Calculated properties

* Rb2NaCo(CN)6 (No. 14): HSE06 calculated bandgap energy 6.87 eV
* Ba4SbSe2Br (No. 139): HSE06 calculated bandgap energy 1.10 eV
* Ag2BeGeS4 (No. 82): GW (G0W0 from r2SCAN) calculated bandgap energy 2.80 eV
* Li2VOF4 (No. 9): r2SCAN+U calculated bandgap energy 1.71 eV
* Pd2Te (I4/mmm): HSE06 calculated bandgap energy 0.00 eV
* Li4Ni3SnO8 (C2/m): HSE06 calculated bandgap energy 1.73 eV
* KTlPbSe2 (No. 12): HSE06 calculated bandgap energy 1.31 eV
* Na2DyPuO6 (No. 146): r2SCAN (remark: 4f levels left out) calculated bandgap energy 2.13 eV